1. SrRh2Zn, (11-20) film, about 11 Å thick (on the ordered crystal's own axes), with Ru for the outermost Rh: DFT (PBEsol) electron work function 3.9 eV
2. (001) Pt6Cu5As surface in #71, 5.9 Å thick: DFT (PBEsol) electron work function 5.3 eV
3. (101) RhPt4Al5 surface in #83, 11.3 Å thick: hybrid DFT (HSE06) electron work function 4.6 eV
4. PdCu3 in P63/mmc, (10-10) surface, 9.0 Å film: BEEF-vdW electron work function 5.1 eV
5. (110) TaW2Mo surface in #216, 11.2 Å thick: HISS+SOC electron work function 4.9 eV
6. (11-20) RbWCl6 surface in #166, 14.2 Å thick: hybrid DFT (HSE06) electron work function 5.4 eV
7. Y2Pd4Sn in R-3m, (10-11) surface, 3.9 Å film: TM electron work function 4.0 eV
8. AuBi2F12 in P-1, sheet, 1 layer: optB88-vdW electron work function 9.9 eV
9. (10-10) Ti2CoGa3 surface in #194, 8.7 Å thick: DFT (LDA) (remark: doubtful) electron work function 4.0 eV
10. (010) Bi3TeSe3 surface in #11, 4.0 Å thick: DFT (PBEsol) electron work function 4.5 eV
11. (010) Sc4BBr3Cl2 surface in #12, 7.2 Å thick: DFT (PBEsol) electron work function 2.9 eV
12. (100) BaMg2PtAu surface in #107, 4.4 Å thick: DFT (r2SCAN) electron work function 2.8 eV
13. (110) Au2Ag7Ga2 surface in #12, 13.9 Å thick: DFT (PBEsol) electron work function 4.4 eV
14. Y2InSn2 in P4/mbm, (100) surface, 11.6 Å film: DFT (LDA) electron work function 3.6 eV
15. (010) ScZr2Au6 surface in #12, 15.3 Å thick: HISS electron work function 4.6 eV
16. HfZr2NbN4 in P4/mmm, (110) surface, 11.2 Å film: DFT (r2SCAN) electron work function 2.3 eV